DFT results

[HSE06] SrTeF6 [C2/m]: calculated Eg = 5.68 eV
[rev-vdW-DF2] Nb₅Ta₄Hf [P4/mmm], (101) face, 12.9 Å thick film: calculated Eg = 0.00 eV